{"compound": "SbTeS", "space_group": "C2/m", "method": "r2SCAN+rVV10", "formation energy [eV/atom]": -0.17}
{"compound": "Fe3Ni12Rh", "space_group": "P4/mmm", "method": "r²SCAN", "formation energy [eV/atom]": -0.09}